TiAl/CdS(0001) Schottky contact / r²SCAN with HSE06 band edges (remark: this method failed a lab check: a barrier's change between two contacts on one III–V crystal; this method failed a lab check: a barrier's change between two nitrides or other such compounds on Si or Ge) / electron barrier: -0.341 eV / hole barrier: 2.50 eV
β-W(110)/tetragonal InGaSb2(112) [zincblende (110)] interface / r²SCAN+rVV10 with HSE06 band edges (remark: this method failed a lab check: a barrier's change between two metals on one substrate) / electron barrier: 0.0972 eV / hole barrier: 0.0153 eV